{"formula": "elementary step CH3OH* → CH3O* + H* on Ir(211) precovered with 1.6 cyclopentadienyl groups per nm²", "case": "in-plane cell area 1.82 nm²", "xc": "r²SCAN+rVV10//rev-vdW-DF2", "remark": "the same calculation in rev-vdW-DF2 missed its lab check on clean surfaces' barriers; any barrier to entering the layer is left out", "E_TS − E(gas-phase reactant) [eV]": -0.40}